SiO2 (C2) / r2SCAN / maximum thickness-mode coupling k_t² for longitudinal bulk acoustic waves: 0.5 % / maximum longitudinal piezoelectric stress coefficient: 0.10 C m⁻² / max. clamped-film piezoelectric constant e31,f: 0.15 C m⁻² / max. harvester FoM e31,f²/ε: 0.6 GPa / minimum principal strain per unit electric field along the polar axis: -2.7 pC/N / maximum shear piezoelectric coefficient: 6.1 pC/N
BeAl2HfN4 (No. 7) / r2SCAN / maximum thickness-mode coupling k_t² for longitudinal bulk acoustic waves: 16.1 % / maximum longitudinal piezoelectric coefficient d_33: 15.6 pC/N / maximum longitudinal piezoelectric stress coefficient: 2.36 C m⁻² / max. clamped-film piezoelectric constant e31,f: 1.72 C m⁻² / maximum longitudinal piezoelectric voltage coefficient: 103.2 mV m/N / max. harvester FoM e31,f²/ε: 22.6 GPa
Ba2Zn5O7 (No. 31) / r2SCAN / maximum thickness-mode coupling k_t² for longitudinal bulk acoustic waves: 42.9 % / maximum longitudinal piezoelectric coefficient d_33: 79.2 pC/N / maximum longitudinal piezoelectric stress coefficient: 2.76 C m⁻² / max. clamped-film piezoelectric constant e31,f: 3.85 C m⁻² / maximum longitudinal piezoelectric voltage coefficient: 224.2 mV m/N / max. harvester FoM e31,f²/ε: 66.7 GPa
AlTi3Si3O12N (No. 146) / r2SCAN / maximum thickness-mode coupling k_t² for longitudinal bulk acoustic waves: 0.6 % / maximum longitudinal piezoelectric coefficient d_33: 1.9 pC/N / maximum longitudinal piezoelectric stress coefficient: 0.47 C m⁻² / max. clamped-film piezoelectric constant e31,f: 0.46 C m⁻² / maximum longitudinal piezoelectric voltage coefficient: 17.5 mV m/N / max. harvester FoM e31,f²/ε: 1.2 GPa
kappa-gallium(III) oxide / r2SCAN / maximum thickness-mode coupling k_t² for longitudinal bulk acoustic waves: 2.0 % / maximum longitudinal piezoelectric coefficient d_33: 7.1 pC/N / maximum longitudinal piezoelectric stress coefficient: 0.95 C m⁻² / max. clamped-film piezoelectric constant e31,f: 0.85 C m⁻² / maximum longitudinal piezoelectric voltage coefficient: 42.5 mV m/N / max. harvester FoM e31,f²/ε: 4.5 GPa
Zn2SiO4 (I-42d) / r2SCAN / maximum thickness-mode coupling k_t² for longitudinal bulk acoustic waves: 0.2 % / maximum longitudinal piezoelectric coefficient d_33: 2.0 pC/N / maximum longitudinal piezoelectric stress coefficient: 0.19 C m⁻² / max. clamped-film piezoelectric constant e31,f: 0.63 C m⁻² / maximum longitudinal piezoelectric voltage coefficient: 24.7 mV m/N / max. harvester FoM e31,f²/ε: 5.0 GPa
K3TaSeS3 (R3m) / r2SCAN+rVV10 / maximum thickness-mode coupling k_t² for longitudinal bulk acoustic waves: 10.9 % / maximum longitudinal piezoelectric coefficient d_33: 52.7 pC/N / maximum longitudinal piezoelectric stress coefficient: 0.48 C m⁻² / max. clamped-film piezoelectric constant e31,f: 0.80 C m⁻² / maximum longitudinal piezoelectric voltage coefficient: 458.6 mV m/N / max. harvester FoM e31,f²/ε: 7.4 GPa
barium metaniobate (BaNb2O6) (No. 8) / r2SCAN / maximum thickness-mode coupling k_t² for longitudinal bulk acoustic waves: 44.7 % / maximum longitudinal piezoelectric stress coefficient: 13.15 C m⁻² / max. clamped-film piezoelectric constant e31,f: 22.18 C m⁻² / maximum longitudinal piezoelectric voltage coefficient: 146.8 mV m/N / max. harvester FoM e31,f²/ε: 118.6 GPa / hydrostatic piezoelectric coefficient d_h: 26.6 pC/N
Rb3KBa4Ti4Nb4O24 (No. 156) / r2SCAN / maximum thickness-mode coupling k_t² for longitudinal bulk acoustic waves: 22.0 % / maximum longitudinal piezoelectric coefficient d_33: 28.8 pC/N / maximum longitudinal piezoelectric stress coefficient: 3.77 C m⁻² / max. clamped-film piezoelectric constant e31,f: 2.02 C m⁻² / maximum longitudinal piezoelectric voltage coefficient: 74.0 mV m/N / max. harvester FoM e31,f²/ε: 10.6 GPa